Calculated properties

Calculations on barium aluminum tantalate (Ba2AlTaO6) [P4/mmm] with PBE (remark: doubtful) yield a m_e* of 0.43 m_e.
With PBEsol, we obtain for 2H-germanium carbide (under an applied pressure of 3 GPa) (remark: without LO-TO splitting) a top zone-centre optical mode of 769 cm-1.